Ta3TiC2Sn2 (P3m1), neutral N interstitial, 32-atom cell, from the pure elements; PET-OMat-S (machine-learned potential); formation energy 1.3 eV
Zn3In2Ge3N8 (Cmm2, No. 35), neutral vacant indium site (Vac(In)) (site 2 of 2), 32-atom supercell, elemental reference states; DFT-HSE06 (remark: doubtful: it includes the strain energy of another functional's geometry); formation energy 5.1 eV
HfMo2CrN4 (Pm), neutral N vacancy (site 4 of 8), 32-atom cell, from the pure elements; DFT-PBEsol; formation energy 2.2 eV
In4P3As (Pmm2, No. 25), neutral vacant indium site (Vac(In)) (next to 2 As and 2 P), 32-atom supercell, elemental reference states; BEEF-vdW (remark: doubtful: it includes the strain energy of another functional's geometry); formation energy 3.3 eV
SnSiGe2 (Cm, No. 8), neutral germanium on the silicon site (Ge(Si)) (site 2 of 4), 32-atom supercell, elemental reference states; DFT-PBEsol; formation energy -0.1 eV
Au3Ag2 (I4/mmm), neutral Au vacancy (next to 4 Ag and 8 Au), 25-atom cell, Ag-rich; DFT-r2SCAN; formation energy 0.6 eV
La8SiBi5 (I-4), neutral Bi vacancy (site 1 of 2), 28-atom cell, from the pure elements; DFT-HSE06 (remark: doubtful: it includes the strain energy of another functional's geometry); formation energy 3.6 eV
ZrPt5Zn4 (P4/mmm, No. 123), neutral vacant platinum site (Vac(Pt)) (site 2 of 3), 40-atom supercell, elemental reference states; GAM (remark: doubtful: it includes the strain energy of another functional's geometry); formation energy 2.8 eV
Pd2Au5Zn (Pbam, No. 55), neutral vacant zinc site (Vac(Zn)), 32-atom supercell, elemental reference states; DFT-r2SCAN; formation energy 1.7 eV
Sr3Ag2Ga7 (C2/m, No. 12), neutral vacant silver site (Vac(Ag)), 36-atom supercell, elemental reference states; BLYP (remark: doubtful: it includes the strain energy of another functional's geometry); formation energy -0.2 eV
Y6ScGaN8 (R-3m), neutral Y vacancy (site 3 of 3), 48-atom cell, from the pure elements; mBEEF (remark: doubtful: it includes the strain energy of another functional's geometry); formation energy 9.1 eV
Mn5BGe3 (P63/mcm, No. 193), neutral interstitial hydrogen atom (H(i)), 36-atom supercell, elemental reference states; DFT-PBEsol; formation energy 0.7 eV
ZrTa2Ir9 (P4/mmm, No. 123), neutral interstitial hydrogen atom (H(i)), 24-atom supercell, elemental reference states; DFT-PBEsol; formation energy 0.1 eV
ZrTaSeTe3 (P3m1), neutral Te vacancy (site 1 of 3), 24-atom cell, from the pure elements; DFT (LDA) (remark: doubtful: it includes the strain energy of another functional's geometry); formation energy 1.8 eV
Hf2Nb2TiC5 (R3m, No. 160), neutral vacant hafnium site (Vac(Hf)) (site 1 of 2), 40-atom supercell, elemental reference states; r²SCAN+SOC (remark: doubtful: it includes the strain energy of another functional's geometry); formation energy 7.5 eV
Cs2LuAgCl6 (Fm-3m), neutral Lu vacancy, 40-atom cell, from the pure elements; r²SCAN+rVV10 (remark: doubtful: it includes the strain energy of another functional's geometry); formation energy 10.3 eV
RbBe4As3 (P4/mmm, No. 123), neutral vacant rubidium site (Vac(Rb)), 32-atom supercell, elemental reference states; DFT-HSE06 (remark: doubtful: it includes the strain energy of another functional's geometry); formation energy 2.1 eV
CsCuSe4 (P212121), neutral Cu interstitial, 48-atom cell, from the pure elements; DFT-PBEsol (remark: doubtful); formation energy 0.7 eV
Hf2Zr5C3N4 (Cm, No. 8), neutral vacant zirconium site (Vac(Zr)) (site 1 of 5), 42-atom supercell, elemental reference states; r²SCAN+D3(BJ)+SOC (remark: doubtful: it includes the strain energy of another functional's geometry); formation energy 8.2 eV
HfZr2MoN4 (P3m1, No. 156), neutral nitrogen self-interstitial (N(i)), 32-atom supercell, elemental reference states; r²SCAN+SOC (remark: doubtful: it includes the strain energy of another functional's geometry); formation energy 1.8 eV
PtSTe (C2/m), neutral Pt-on-S antisite, 36-atom cell, from the pure elements; MACE-MPA-0 (machine-learned potential) (remark: doubtful: it includes the strain energy of another functional's geometry); formation energy 0.7 eV
Ti7MoC4 (R3m, No. 160), neutral vacant carbon site (Vac(C)) (next to 6 Ti), 24-atom supercell, elemental reference states; DFT-r2SCAN; formation energy 3.0 eV
In2Ga4As5Sb (C2, No. 5), neutral arsenic self-interstitial (As(i)), 24-atom supercell, elemental reference states; DFT-PBEsol (remark: doubtful: it relaxed to a cell whose proportions differ from the given one's by over 8%); formation energy 2.4 eV
magnesium telluride (MgTe) (Imm2, No. 44), neutral interstitial helium atom (He(i)), +0.5% biaxial (110) strain, 32-atom supercell, Mg-rich conditions; DFT-PBEsol; formation energy 0.3 eV